Simulation summary

r2SCAN+rVV10 shifted to the HSE06 gap run on C18H20N8O2Pd (P-1) finished: real part of the refractive index at 589 nm with the electric field 28° off the a axis = 1.63, index of refraction at 4° to the b-axis for a wavelength of 589 nm = 1.81, n(589 nm) at 30° from c = 1.90
r2SCAN run on Sr2PtAg (P21/m) finished: V_zz(Ag) = 7.92 ×10²¹ V/m², (V_xx − V_yy)/V_zz at the Ag site = 0.72
r2SCAN run on Y3Ag2In3 (P-62m) finished: ρ × λ (worst axis) = 27.0 ×10⁻¹⁶ Ω m²
r2SCAN+rVV10 run on Ag2SnSbTe4 (P2/m) (remark: metallic, and in good metals electrons carry most of the heat) finished: B/G ratio = 2.38, longitudinal sound velocity = 3.54 km s⁻¹, transverse elastic wave velocity v_t = 1.84 km s⁻¹, average speed of sound = 2.06 km s⁻¹, θ_D = 203 K, minimum lattice thermal conductivity κ_min = 0.44 W/(m·K)
r2SCAN run on Sc3B4 (Immm) finished: saturation magnetisation μ_0M_s = 0.12 T, P(E_F) = 42 %
r2SCAN run on RhPd2Zn3Ga3 (P-62m) finished: E_form = -0.42 eV/atom
r2SCAN+SOC run on NaAlF4 (P21/c) finished: VB spin splitting = 0.00 meV, linear spin-splitting coefficient for holes = 0.00 eV Å, SOC-induced conduction-band spin splitting = 0.00 meV, linear spin-splitting coefficient of the conduction band = 0.00 eV Å
r2SCAN run on HfZr2Fe2Pd2As4 (Pm) finished: mean atoms-in-molecules (AIM) basin volume for Hf = 13.9 Å^3, mean atoms-in-molecules (AIM) basin volume for Zr = 14.0 Å^3, mean atoms-in-molecules (AIM) basin volume for Fe = 12.8 Å^3, mean atoms-in-molecules (AIM) basin volume for Pd = 18.7 Å^3, mean atoms-in-molecules (AIM) basin volume for As = 21.9 Å^3
r2SCAN+rVV10 run on Sr2Pd3Bi3 (Immm) finished: spectral position of the reflectivity minimum = 560 nm, reflectance at the dip = 43 %
r2SCAN+rVV10 run on C18H24Br4I2S8 (C2/m) finished: cell volume per atom = 13.7 Å3/atom
r2SCAN run on AgAl2O2(PO4) (C2/c) finished: V_zz(P) = 0.082 ×10²¹ V/m², (V_xx − V_yy)/V_zz at the P site = 0.79
r2SCAN run on CaIn2Sn (P4/mmm) finished: cell volume per atom = 26.1 Å3/atom